Within ωB97X-D3(BJ), the reactant complex of the gas-phase ligand exchange Rh(EtCp)(CO)2 + Al(CH3)3 → Rh(CH3)(CO)2 + Al(EtCp)(CH3)2 (multiplicity = 1) is found to have a d(Rh–C) for the bond broken by the reaction of 2.21 angstrom, a MBO(Rh–C) for the bond broken during the reaction of 1.84, a d(Al–C) for the bond broken by the reaction of 1.98 angstrom, a MBO(Al–C) for the bond broken during the reaction of 1.06, a separation of the rhodium and carbon atoms between which the reaction forms a bond of 3.65 angstrom and a Rh–C Mayer BO (bond made in the reaction) of 0.00.

the product complex of the gas-phase protolysis Rh(CH2CHCHCH2)Cp + PH3 → Rh(CH2CHCHCH2)(PH2) + CpH (multiplicity = 1) was studied in ωB97X-D3(BJ), where its d(Rh–C) for the bond broken by the reaction equals 2.14 angstrom, its MBO(Rh–C) for the bond broken during the reaction equals 2.17, its d(H–P) for the bond broken by the reaction equals 2.55 angstrom, its MBO(H–P) for the bond broken during the reaction equals 0.00, its separation of the rhodium and phosphorus atoms between which the reaction forms a bond equals 2.39 angstrom and its Rh–P Mayer BO (bond made in the reaction) equals 0.81.